According to harmonic transition-state theory on optB88-vdW//rev-vdW-DF2, the reaction Ti(N(CH3)2)2(Cp)* → Ti(N(CH3)2)(Cp)* + N(CH3)2* on Al-terminated Al3Ti(110) (remark: the same calculation in rev-vdW-DF2 missed its lab check on barriers) has a log10(k1/s⁻¹), forward step, T = 200 °C of 7.9, a log10(k1/s⁻¹), forward step, T = 300 °C of 8.8, a log10(k1/s⁻¹), forward step, T = 400 °C of 9.5 and a base-10 logarithm of the per-site reverse rate constant in s⁻¹ at 300 °C and unit coverages of 4.0.
According to harmonic transition-state theory on r²SCAN+rVV10//rev-vdW-DF2, decomposition of adsorbed CH2NH2 to adsorbed CH2 and adsorbed NH2 on Al/Co-terminated CoAl(110) (remark: the same calculation in rev-vdW-DF2 missed its lab check on barriers; the slab's lower magnetic state isn't used) has a log10(k1/s⁻¹), forward step, T = 200 °C of 7.0, a log10(k1/s⁻¹), forward step, T = 300 °C of 8.2, a log10(k1/s⁻¹), forward step, T = 400 °C of 9.1 and a base-10 logarithm of the per-site reverse rate constant in s⁻¹ at 300 °C and unit coverages of 2.1.
At the harmonic transition-state theory on r²SCAN+rVV10//rev-vdW-DF2 level, the reaction Pt(CH3)3(Cp)* → Pt(CH3)3* + (Cp)* on Si-terminated PtSi(011) (axes b < a < c) (remark: the same calculation in rev-vdW-DF2 missed its lab check on barriers; the path may rise further; only an estimate, as no saddle converged) shows a log10(k1/s⁻¹), forward step, T = 200 °C of 6.0, a log10(k1/s⁻¹), forward step, T = 300 °C of 7.3, a log10(k1/s⁻¹), forward step, T = 400 °C of 8.2, a base-10 logarithm of the per-site reverse rate constant in s⁻¹ at 300 °C and unit coverages of -12.4 and a log10 of the reactive sticking probability at 300 °C of -1.7.
At the harmonic transition-state theory on RPBE//rev-vdW-DF2 level, the surface reaction HCO* → CH* + O* on the Si-terminated IrSi(011) surface (axes b < a < c) shows a log10(k1/s⁻¹), forward step, T = 200 °C of 0.6, a log10(k1/s⁻¹), forward step, T = 300 °C of 2.8, a log10(k1/s⁻¹), forward step, T = 400 °C of 4.4 and a base-10 logarithm of the per-site reverse rate constant in s⁻¹ at 300 °C and unit coverages of 12.2.
According to harmonic transition-state theory on optB88-vdW//rev-vdW-DF2, the reaction chain-C6* → CCCCC* + C* on Co/Si-terminated CoSi(100) (chain-C6: a chain of bare carbon atoms) (remark: the same calculation in rev-vdW-DF2 missed its lab check on barriers; the barrier may be far too high, as the path may not begin at the reactant's lowest pose) has a log10(k1/s⁻¹), forward step, T = 200 °C of -5.6, a log10(k1/s⁻¹), forward step, T = 300 °C of -2.5 and a log10(k1/s⁻¹), forward step, T = 400 °C of -0.3.
At the harmonic transition-state theory on rev-vdW-DF2 level, SiF(CH3)2* dissociation into SiFCH3* and CH3* on Ru(0001) (remark: this method missed its lab check on barriers) shows a log10(k1/s⁻¹), forward step, T = 200 °C of 10.5, a log10(k1/s⁻¹), forward step, T = 300 °C of 10.9, a log10(k1/s⁻¹), forward step, T = 400 °C of 11.1 and a base-10 logarithm of the per-site reverse rate constant in s⁻¹ at 300 °C and unit coverages of 6.1.
According to harmonic transition-state theory on rev-vdW-DF2, HCHO* → HCO* + H* on Ir(111) precovered with 13.6 F/nm² (periodic surface cell of 1.03 square nanometres) (remark: this method missed its lab check on clean surfaces' barriers) has a log10(k1/s⁻¹), forward step, T = 200 °C of 6.6, a log10(k1/s⁻¹), forward step, T = 300 °C of 7.6, a log10(k1/s⁻¹), forward step, T = 400 °C of 8.3 and a base-10 logarithm of the per-site reverse rate constant in s⁻¹ at 300 °C and unit coverages of 4.5.
At the harmonic transition-state theory on optB88-vdW//rev-vdW-DF2 level, the reaction C2H4* → 2 CH2* on Si-terminated hexagonal MoSi2(10-11) (remark: the same calculation in rev-vdW-DF2 missed its lab check on barriers; a much lower path may exist) shows a log10(k1/s⁻¹), forward step, T = 200 °C of -2.8, a log10(k1/s⁻¹), forward step, T = 300 °C of 0.0, a log10(k1/s⁻¹), forward step, T = 400 °C of 1.9, a base-10 logarithm of the per-site reverse rate constant in s⁻¹ at 300 °C and unit coverages of -1.7 and a log10 of the reactive sticking probability at 300 °C of -5.4.
According to harmonic transition-state theory on optB88-vdW//rev-vdW-DF2, the cleavage of the N,N'-dimethylacetamidinate ligand from adsorbed AlH2(Me-amd) on Al/Rh-terminated RhAl(110) (both fragments remaining adsorbed) (Me-amd: N,N'-dimethylacetamidinate) (remark: the same calculation in rev-vdW-DF2 missed its lab check on barriers; only an estimate, as no saddle converged; further bonds break past the saddle) has a log10(k1/s⁻¹), forward step, T = 200 °C of -8.4, a log10(k1/s⁻¹), forward step, T = 300 °C of -4.9, a log10(k1/s⁻¹), forward step, T = 400 °C of -2.5, a base-10 logarithm of the per-site reverse rate constant in s⁻¹ at 300 °C and unit coverages of 4.8 and a log10 of the reactive sticking probability at 300 °C of 0.0.
At the harmonic transition-state theory on optB88-vdW//rev-vdW-DF2 level, the reaction AlF2I* → AlFI* + F* on Al-terminated Al3Ta(110) (remark: the same calculation in rev-vdW-DF2 missed its lab check on barriers) shows a log10(k1/s⁻¹), forward step, T = 200 °C of 5.1, a log10(k1/s⁻¹), forward step, T = 300 °C of 6.5, a log10(k1/s⁻¹), forward step, T = 400 °C of 7.5, a base-10 logarithm of the per-site reverse rate constant in s⁻¹ at 300 °C and unit coverages of 12.9 and a log10 of the reactive sticking probability at 300 °C of 0.0.
According to harmonic transition-state theory on r²SCAN+rVV10//rev-vdW-DF2, the reaction CH3CH(CH3)NCHCNC(CH2)CH2* + O* → CH3CH(CH2)NCHCNC(CH2)CH2* + OH* on the Ni(111) surface (remark: the same calculation in rev-vdW-DF2 missed its lab check on barriers; its magnetic state may differ from rev-vdW-DF2's) has a log10 of the forward rate coefficient in s⁻¹ per surface site at 200 °C, for unit coverages of the reactants of 0.8, a log10 of the forward rate coefficient in s⁻¹ per surface site at 300 °C, for unit coverages of the reactants of 2.8, a log10 of the forward rate coefficient in s⁻¹ per surface site at 400 °C, for unit coverages of the reactants of 4.3 and a base-10 logarithm of the per-site reverse rate constant in s⁻¹ at 300 °C and unit coverages of 3.0.
According to harmonic transition-state theory on RPBE//rev-vdW-DF2, CH3C(CH)N(a) → CH3C(C)N(a) + H(a) on the Mo(321) facet has a log10(k1/s⁻¹), forward step, T = 200 °C of 6.6, a log10(k1/s⁻¹), forward step, T = 300 °C of 7.7, a log10(k1/s⁻¹), forward step, T = 400 °C of 8.5 and a base-10 logarithm of the per-site reverse rate constant in s⁻¹ at 300 °C and unit coverages of 3.6.
According to harmonic transition-state theory on RPBE//rev-vdW-DF2, dissociation of adsorbed W(C2H5) into W* and C2H5* on W(110) has a log10(k1/s⁻¹), forward step, T = 200 °C of 8.1, a log10(k1/s⁻¹), forward step, T = 300 °C of 8.9, a log10(k1/s⁻¹), forward step, T = 400 °C of 9.5 and a base-10 logarithm of the per-site reverse rate constant in s⁻¹ at 300 °C and unit coverages of 8.1.
At the harmonic transition-state theory on rev-vdW-DF2 level, the reaction CH2CH* → CH2C* + H* on Al/Sc-terminated Al3Sc(111) (remark: this method missed its lab check on barriers) shows a log10(k1/s⁻¹), forward step, T = 200 °C of 3.8, a log10(k1/s⁻¹), forward step, T = 300 °C of 5.5, a log10(k1/s⁻¹), forward step, T = 400 °C of 6.8 and a base-10 logarithm of the per-site reverse rate constant in s⁻¹ at 300 °C and unit coverages of 3.6.
According to harmonic transition-state theory on RPBE//rev-vdW-DF2, the reaction cyclo[CH(Si)CHCHCHCH]* → (Cp)* + Si* on Si-terminated NiSi2(111) has a log10(k1/s⁻¹), forward step, T = 200 °C of 6.8, a log10(k1/s⁻¹), forward step, T = 300 °C of 8.2, a log10(k1/s⁻¹), forward step, T = 400 °C of 9.1 and a base-10 logarithm of the per-site reverse rate constant in s⁻¹ at 300 °C and unit coverages of 3.7.
According to harmonic transition-state theory on rev-vdW-DF2, the NiSi(111) surface reaction SiIN(C(CH3)(NCH(CH3)2))(CH(CH3)2) → SiN(C(CH3)(NCH(CH3)2))(CH(CH3)2) + I (Ni/Si termination, all species adsorbed) (remark: this method missed its lab check on barriers; the surface itself rearranges; the saddle has no imaginary mode on a rigid slab) has a log10(k1/s⁻¹), forward step, T = 200 °C of 12.0, a log10(k1/s⁻¹), forward step, T = 300 °C of 12.3 and a log10(k1/s⁻¹), forward step, T = 400 °C of 12.4.
At the harmonic transition-state theory on optB88-vdW//rev-vdW-DF2 level, the elementary step SiH3OCH(CH3)2* → SiH2OCH(CH3)2* + H* over the silicon-terminated (021) facet of C49-phase TiSi2 (axis convention a < c < b) (remark: the same calculation in rev-vdW-DF2 missed its lab check on barriers; the barrier may be too low, as DFT didn't follow the whole path) shows a log10(k1/s⁻¹), forward step, T = 200 °C of 10.3, a log10(k1/s⁻¹), forward step, T = 300 °C of 10.6, a log10(k1/s⁻¹), forward step, T = 400 °C of 10.8, a base-10 logarithm of the per-site reverse rate constant in s⁻¹ at 300 °C and unit coverages of 3.2 and a log10 of the reactive sticking probability at 300 °C of -1.3.
According to harmonic transition-state theory on r²SCAN+rVV10//rev-vdW-DF2, Mo((CH3)3CNH)(NH3)* → Mo(NH3)* + (CH3)3CNH* on the Mo/N-terminated β-Mo2N(001) surface (remark: the same calculation in rev-vdW-DF2 missed its lab check on barriers) has a log10(k1/s⁻¹), forward step, T = 200 °C of 6.3, a log10(k1/s⁻¹), forward step, T = 300 °C of 7.6, a log10(k1/s⁻¹), forward step, T = 400 °C of 8.5 and a base-10 logarithm of the per-site reverse rate constant in s⁻¹ at 300 °C and unit coverages of 9.3.
At the harmonic transition-state theory on optB88-vdW//rev-vdW-DF2 level, the reaction AlH2* + CuI* → AlH2I* + Cu* on Cu(111) (remark: the same calculation in rev-vdW-DF2 missed its lab check on barriers; close to its periodic image, so may depend on the cell's size; a lower minimum lies just before the saddle) shows a log10 of the forward rate coefficient in s⁻¹ per surface site at 200 °C, for unit coverages of the reactants of 12.8, a log10 of the forward rate coefficient in s⁻¹ per surface site at 300 °C, for unit coverages of the reactants of 12.7 and a log10 of the forward rate coefficient in s⁻¹ per surface site at 400 °C, for unit coverages of the reactants of 12.6.
According to harmonic transition-state theory on RPBE//rev-vdW-DF2, the elementary step CO* → C* + O* on IrAl(110) (Al/Ir-terminated) has a log10(k1/s⁻¹), forward step, T = 200 °C of -21.2, a log10(k1/s⁻¹), forward step, T = 300 °C of -15.4, a log10(k1/s⁻¹), forward step, T = 400 °C of -11.3, a base-10 logarithm of the per-site reverse rate constant in s⁻¹ at 300 °C and unit coverages of 3.6 and a log10 of the reactive sticking probability at 300 °C of -15.6.
At the harmonic transition-state theory on RPBE//rev-vdW-DF2 level, the reaction RhCl(PF3)2* + H* → Rh(PF3)2* + HCl* on the Rh(211) surface (remark: a bond is so stretched that an adsorbate may be little more than its pieces; freeing the products takes more than this barrier; the barrier may be far too high, as the path may not begin at the reactant's lowest pose; probably too high; only an estimate, as no saddle converged; a reactant or product has no intact minimum) shows a log10 of the forward rate coefficient in s⁻¹ per surface site at 200 °C, for unit coverages of the reactants of 4.5, a log10 of the forward rate coefficient in s⁻¹ per surface site at 300 °C, for unit coverages of the reactants of 6.3 and a log10 of the forward rate coefficient in s⁻¹ per surface site at 400 °C, for unit coverages of the reactants of 7.6.
At the harmonic transition-state theory on RPBE//rev-vdW-DF2 level, the reaction SiH2N(C(CH3)(NCH3))(CH3)* → SiHN(C(CH3)(NCH3))(CH3)* + H* on Sc/Si-terminated ScSi(010) (axes c < a < b) (remark: the program warned about an electronic state; no saddle, as the path falls straight to the products) shows a log10(k1/s⁻¹), forward step, T = 200 °C of 6.8, a log10(k1/s⁻¹), forward step, T = 300 °C of 7.8, a log10(k1/s⁻¹), forward step, T = 400 °C of 8.5 and a base-10 logarithm of the per-site reverse rate constant in s⁻¹ at 300 °C and unit coverages of 5.8.
At the harmonic transition-state theory on r²SCAN+rVV10//rev-vdW-DF2 level, the reaction AlCpCl2* → AlCl2* + (Cp)* on Al-terminated RuAl(100) (remark: the same calculation in rev-vdW-DF2 missed its lab check on barriers; the saddle has no imaginary mode on a rigid slab; close to its periodic image, so may depend on the cell's size; the saddle is mainly another motion than the bond's breaking) shows a log10(k1/s⁻¹), forward step, T = 200 °C of 1.8, a log10(k1/s⁻¹), forward step, T = 300 °C of 3.5, a log10(k1/s⁻¹), forward step, T = 400 °C of 4.7, a base-10 logarithm of the per-site reverse rate constant in s⁻¹ at 300 °C and unit coverages of 7.1 and a log10 of the reactive sticking probability at 300 °C of 0.0.
At the harmonic transition-state theory on r²SCAN+rVV10//rev-vdW-DF2 level, the fragmentation of adsorbed SiH3SiHSiH3 into SiH3SiH and SiH3 adspecies on Si-terminated TaSi2(10-12) (remark: the same calculation in rev-vdW-DF2 missed its lab check on barriers; an adsorbate has partly split; the saddle has no imaginary mode on a rigid slab; the saddle is mainly another motion than the bond's breaking; further bonds break past the saddle) shows a log10(k1/s⁻¹), forward step, T = 200 °C of 10.2, a log10(k1/s⁻¹), forward step, T = 300 °C of 10.6 and a log10(k1/s⁻¹), forward step, T = 400 °C of 10.9.